Calculated properties

oP10-B4Cr, (001) slab, 5.7 Å slab; GGA-PBEsol; surface energy per unit area 3.5 J/m^2